Calculated properties

Task: estimate the HSE06+D3(BJ) result for a two-dimensional structure of NbO2I [No. 62] (2 monolayers).
Answer: fraction of incident light absorbed by the unsupported film at 589 nm 2.803 % and fraction of incident light absorbed by the unsupported film at 193 nm 26.95 %

Q: What does hybrid DFT (HSE06) give for HfTiNb4Ga6 [C2/m]?
A: The formation energy is -0.40 eV per atom.

Q: What does r2SCAN+rVV10 give for K2NaLiAg4I8 [No. 16]?
A: The formation energy is -1.06 eV per atom.

Task: estimate the DFT (PBEsol) result for NbW2CrN2 [P4mm].
Answer: average DOS within approximately ±0.4 eV of the Fermi level 0.505 states/eV per atom, spin polarization near the Fermi level 24.29 % and highest spin moment of any atom 1.786 μ_B

Task: estimate the DFT (PBEsol) result for Cu substituting for Pd (site 2 of 2) in Ba2CaPd3O6 [Fmmm] (1 in 6).
Answer: computed widest DOS gap near the Fermi level E_F 0.721 eV and computed occupied-unoccupied gap 0.721 eV

Task: estimate the DFT (r2SCAN) result for the neutral cesium vacancy (V_Cs) in cesium potassium mercury arsenide (Cs2K2HgAs2) [No. 166] (28-atom simulation cell, with respect to the elemental phases).
Answer: energy of formation 1.70 eV

Task: estimate the DFT (r2SCAN) result for a sulfur-for-oxygen substitution (S_O) in silver copper oxide (Ag3CuO2) [No. 166] (1 of 8 replaced).
Answer: lattice parameter a 7.059 Å, mean nearest-neighbor distance d_NN of the dopant site 2.083 Å and change in cell volume per atom 4.479 %

Q: What does DFT (PBEsol) give for barium tin oxide (BaSnO3) [No. 140]?
A: The lattice parameter a is 5.833 Å and the lattice parameter c is 8.250 Å.

Task: estimate the hybrid DFT (HSE06) result for strontium calcium nitride (SrCaN4) [No. 5].
Answer: formation energy -0.32 eV per atom

Task: estimate the DFT (r2SCAN) result for a chlorine-for-selenium substitution (Cl_Se) (site 2 of 2) in sodium palladium selenide (Na2PdSe2) [No. 36] (x_Cl = 8.33%).
Answer: computed widest DOS gap near the Fermi level E_F 0.551 eV and computed occupied-unoccupied gap 0.046 eV

Q: What does DFT (r2SCAN) give for MgAgAs-type ErPtSb?
A: The computed E_g is 0.00 eV.

Q: What does DFT (PBEsol) give for a neutral sodium-on-zirconium antisite defect (Na_Zr) in sodium copper zirconium fluoride (NaCuZr2F11) [No. 2] (30-atom simulation cell, with respect to the elemental phases)?
A: The energy of formation is 12.97 eV.

Q: What does MACE-MPA-0 (machine-learned potential) give for an antimony-for-selenium substitution (Sb_Se) in a sheet of Mg2SeI2 (1 of 7 replaced)?
A: The substitution energy E_sub is 2.33 eV.

Q: What does DFT (PBEsol) give for a germanium-for-antimony substitution (Ge_Sb) (site 2 of 2) in Al2PSb [No. 160] (1 of 8 replaced) (remark: doubtful: the moment doesn't fit the electron count, so bands are partly filled on this k-mesh)?
A: The total magnetic moment per cell is 0.513 μ_B and the highest spin moment of any atom is 0.052 μ_B.

Q: What does DFT (PBEsol) give for a palladium-for-arsenic substitution (Pd_As) in enargite (Cu3AsS4) (1 of 4 replaced)?
A: The average DOS within approximately ±0.4 eV of the Fermi level is 0.362 states/eV per atom.

Task: estimate the DFT (r2SCAN) result for zirconium palladium aluminum antimonide (Zr2Pd2AlSb) [No. 122].
Answer: lowest zone-centre optic mode frequency (negative when imaginary) 107.8 1/cm

Q: What does TM give for a (100) slab of intermetallic SrMg2PtGa (roughly 9 angstroms thick)?
A: The work function Φ is 3.42 eV.

Q: What does DFT (r2SCAN) give for the (010) surface of cesium rubidium palladium sulfide (CsRbPdS2) [No. 44] (11.0 Å thick layer)?
A: The CBM depth below vacuum is 3.42 eV.

Task: estimate the DFT (r2SCAN) result for intermetallic Pt2Pd4In [No. 12].
Answer: cell volume per atom 15.6 Å³/atom

Q: What does DFT (r2SCAN) give for a bromine-for-selenium substitution (Br_Se) (site 3 of 5) in Hf2Sn2S3Se5 [No. 156] (1 of 15 replaced) (remark: doubtful: it includes the strain energy of another functional's geometry)?
A: The substitution energy E_sub is 0.12 eV.

Q: What does HSE06+D3(BJ) give for Zr2TaSe5Te [P1]?
A: The average DOS within approximately ±0.4 eV of the Fermi level is 0.267 states/eV per atom.

Q: What does MS0 give for a palladium-for-silver substitution (Pd_Ag) (next to 5 Ag, 4 Sc and 1 Ti) in intermetallic ScTiAg4 [No. 123] (1 of 16 replaced)?
A: The average DOS within approximately ±0.4 eV of the Fermi level is 0.399 states/eV per atom, the spin polarization near the Fermi level is 8.62 %, the total magnetic moment per cell is 3.349 μ_B and the highest spin moment of any atom is 0.776 μ_B.

Task: estimate the EAM (force field) result for intermetallic MoAl2Cu3 [No. 5] (remark: doubtful: it relaxed to a cell whose proportions differ from the given one's by over 8%).
Answer: polycrystalline transverse sound velocity 1.977 km s⁻¹ and θ_D from the mean sound velocity 271.4 K

Q: What does DFT (PBEsol) give for Re substituting for Fe (site 1 of 2) in 6H-BaFeO3 [P63/mmc] (1 in 6) (remark: doubtful)?
A: The substitution energy E_sub is -2.03 eV.

Q: What does DFT (PBEsol) give for a neutral Al-on-Ti antisite (site 2 of 3) in Ti5Al2N3 [R-3m] (40-atom cell)?
A: The average DOS within approximately ±0.4 eV of the Fermi level is 0.443 states/eV per atom.

Q: What does optB88-vdW give for the (110) surface of Co3Pt4Cu [P4/mmm] (7.6 Å film) (remark: doubtful: it includes the strain energy of another functional's geometry)?
A: The γ_surf is 2.38 J/m2.

Q: What does DFT (r2SCAN) give for Re substituting for In in TiAl3-type Pd3In [I4/mmm] (1 in 8)?
A: The substitution energy E_sub is 2.99 eV.

Task: estimate the hybrid DFT (HSE06) result for the neutral molybdenum vacancy (V_Mo) (next to 2 Mo and 6 Nb) in intermetallic Nb2Mo3 [No. 166] (35-atom host supercell).
Answer: average DOS within approximately ±0.4 eV of the Fermi level 0.519 states/eV per atom

Q: What does r2SCAN+SOC give for the (001) surface of barium bismuth sulfide (Ba4Bi2S) [No. 12] (8.4 Å thick layer)?
A: The IP is 2.86 eV.

Q: What does DFT (PBEsol) give for rubidium silver chloride (RbAgCl3) [No. 15]?
A: The formation energy is -1.06 eV per atom.

Q: What does DFT (r2SCAN) give for a neutral phosphorus-on-zinc antisite defect (P_Zn) in barium zinc phosphide (BaZn3P3) [No. 223] (28-atom host supercell)?
A: The mean radial displacement of the defect's first coordination shell (positive outward) is -0.197 Å and the largest atomic shift in the host crystal is 0.243 Å.

Q: What does HISS give for the (100) surface of gold tin antimonide (AuSn5Sb4) [No. 139] (8.5 Å thick layer)?
A: The work function Φ is 4.94 eV.